compound & symmetry & lab value & functional & remark & result \\
\hline
LiBiF6 & R-3 & - & r²SCAN & - & highest phonon frequency 601 cm-1; highest longitudinal phonon frequency at gamma 601 cm-1; mean phonon frequency 276 cm-1; Debye temperature of the mean phonon frequency 530 K; widest phonon gap 106 cm-1; zero point energy 51.4 meV/atom \\
ScRh3O6 & Cmmm & - & r²SCAN & has imaginary modes; may be too low, without LO-TO splitting & highest phonon frequency 751 cm-1 \\
half-Heusler LuNiSb & F-43m & - & r²SCAN & - & highest phonon frequency 204 cm-1; highest longitudinal phonon frequency at gamma 203 cm-1; mean phonon frequency 144 cm-1; Debye temperature of the mean phonon frequency 276 K; widest phonon gap 0 cm-1; zero point energy 26.8 meV/atom \\
CaTi(SO4)3 & R3c & - & r²SCAN & - & highest phonon frequency 1354 cm-1; mean phonon frequency 509 cm-1; Debye temperature of the mean phonon frequency 977 K; widest phonon gap 218 cm-1; zero point energy 94.7 meV/atom; isochoric specific heat at 298 K 0.722 J/(g K) \\
NaBiO2 & C2/c, #15 & - & r²SCAN & - & highest phonon frequency 594 cm-1; highest longitudinal phonon frequency at gamma 590 cm-1; mean phonon frequency 238 cm-1; Debye temperature of the mean phonon frequency 457 K; widest phonon gap 7 cm-1; zero point energy 44.3 meV/atom \\
KAlH4P4O14 & P-1, #2 & - & r2SCAN+rVV10 & - & highest phonon frequency 3037 cm-1; highest longitudinal phonon frequency at gamma 3037 cm-1; mean phonon frequency 704 cm-1; Debye temperature of the mean phonon frequency 1350 K; widest phonon gap 1354 cm-1; zero point energy 130.9 meV/atom \\
Ag2GeTe2Se & Cmc2_1, #36 & - & r2SCAN+rVV10 & may be too low, without LO-TO splitting & highest phonon frequency 252 cm-1 \\
PdAuF5 & P-1 & - & r²SCAN & - & highest phonon frequency 614 cm-1; highest longitudinal phonon frequency at gamma 614 cm-1 \\
YCo4B & P6/mmm, #191 & - & r²SCAN & - & highest phonon frequency 618 cm-1; mean phonon frequency 242 cm-1; Debye temperature of the mean phonon frequency 465 K; widest phonon gap 115 cm-1; zero point energy 45.0 meV/atom; isochoric specific heat at 298 K 0.391 J/(g K) \\
FeP2O7 & P2_1/m, #11 & - & r2SCAN+U & may be too low, without LO-TO splitting & highest phonon frequency 1128 cm-1 \\
Ba3FeSbO7 & I4mm, #107 & - & r2SCAN+U & - & highest phonon frequency 765 cm-1; highest longitudinal phonon frequency at gamma 711 cm-1; mean phonon frequency 284 cm-1; Debye temperature of the mean phonon frequency 544 K; widest phonon gap 11 cm-1; zero point energy 52.8 meV/atom \\
Hf2MoO6 & P-1, #2 & - & r2SCAN+U & - & highest phonon frequency 784 cm-1; mean phonon frequency 375 cm-1; Debye temperature of the mean phonon frequency 719 K; widest phonon gap 0 cm-1; zero point energy 69.7 meV/atom; isochoric specific heat at 298 K 0.306 J/(g K) \\
Tl2SnO3 & Pnma, #62 & - & r²SCAN & - & highest phonon frequency 581 cm-1; mean phonon frequency 246 cm-1; Debye temperature of the mean phonon frequency 472 K; widest phonon gap 6 cm-1; zero point energy 45.8 meV/atom; isochoric specific heat at 298 K 0.223 J/(g K) \\
SrLaAuTe3 & Pnma, #62 & - & r2SCAN+rVV10 & - & highest phonon frequency 163 cm-1; highest longitudinal phonon frequency at gamma 163 cm-1; mean phonon frequency 90 cm-1; Debye temperature of the mean phonon frequency 172 K; widest phonon gap 0 cm-1; zero point energy 16.7 meV/atom \\
tungsten hemicarbide & P-31m, #162 & W2C (phase not stated): Debye temperature 330 K & r²SCAN & - & highest phonon frequency 740 cm-1; mean phonon frequency 312 cm-1; Debye temperature of the mean phonon frequency 598 K; widest phonon gap 349 cm-1; zero point energy 58.0 meV/atom; isochoric specific heat at 298 K 0.156 J/(g K) \\
Gd3WO6Cl3 & P6_3/m, #176 & - & r²SCAN & - & highest phonon frequency 796 cm-1; mean phonon frequency 295 cm-1; Debye temperature of the mean phonon frequency 567 K; widest phonon gap 84 cm-1; zero point energy 54.9 meV/atom; isochoric specific heat at 298 K 0.309 J/(g K) \\
Ti2Pd2GaBi & I-42d, #122 & - & r²SCAN & - & highest phonon frequency 268 cm-1; highest longitudinal phonon frequency at gamma 268 cm-1; mean phonon frequency 164 cm-1; Debye temperature of the mean phonon frequency 315 K; widest phonon gap 13 cm-1; zero point energy 30.6 meV/atom \\
Ca2AgCuF8 & P-1, #2 & - & r²SCAN & - & highest phonon frequency 539 cm-1; highest longitudinal phonon frequency at gamma 539 cm-1; mean phonon frequency 252 cm-1; Debye temperature of the mean phonon frequency 483 K; widest phonon gap 0 cm-1; zero point energy 46.9 meV/atom \\
(H3O)CdCl3 & Pnma, #62 & - & r2SCAN+rVV10 & - & highest phonon frequency 3223 cm-1; mean phonon frequency 711 cm-1; Debye temperature of the mean phonon frequency 1364 K; widest phonon gap 1027 cm-1; zero point energy 132.2 meV/atom; isochoric specific heat at 298 K 0.573 J/(g K) \\
rhombohedral diantimony triselenide & - & - & r2SCAN+rVV10 & may be too low, without LO-TO splitting & highest phonon frequency 211 cm-1 \\
Ca3Cr2Ti3O12 & Ia-3d, #230 & - & r2SCAN+U & - & highest phonon frequency 858 cm-1; mean phonon frequency 380 cm-1; Debye temperature of the mean phonon frequency 730 K; widest phonon gap 150 cm-1; zero point energy 70.8 meV/atom; isochoric specific heat at 298 K 0.666 J/(g K) \\
copper selenophosphate & I-42m, #121 & - & r²SCAN & may be too low, without LO-TO splitting & highest phonon frequency 364 cm-1 \\
durangite (NaAl(AsO4)F) & - & - & r²SCAN & - & highest phonon frequency 966 cm-1; highest longitudinal phonon frequency at gamma 966 cm-1; mean phonon frequency 413 cm-1; Debye temperature of the mean phonon frequency 792 K; widest phonon gap 180 cm-1; zero point energy 76.8 meV/atom \\
barium bismuth oxide & Pm-3m, #221 & - & r²SCAN & has imaginary modes; may be too low, without LO-TO splitting & highest phonon frequency 533 cm-1 \\